Simulation summary

O at the (10-12)[1-210] symmetric tilt grain boundary in hcp Ti, one solute atom per 0.81 nm² / RPBE (remark: the same calculation in r2SCAN missed its lab check) / segregation energy from an interstitial site in bulk Ti (negative if bound) (most stable site) -0.09 eV